First-principles data

| compound | space group | case | method | result |
|---|---|---|---|---|
| MgCdZnO3 | P2/m | neutral O vacancy (next to 2 Cd and 4 Mg), 24-atom cell | HSE | computed widest gap in the density of states around EF 2.167 eV; computed gap between the highest occupied and lowest unoccupied levels 2.167 eV |
| Ag₁₅Pt | P6̄m2 | neutral Agᵢ center, supercell of 32 atoms, under silver-rich conditions | GGA-PBEsol | ΔEf 3.94 eV |
| Sc₅SeS₅ | C2/m | - | DFT-LDA | computed energy gap 0.00 eV |
| Ga₅Sc₃N₈ | I4̄m2 | - | MACE-MPA-0+D3(BJ) (machine-learned potential) | bulk modulus B0 148 GPa |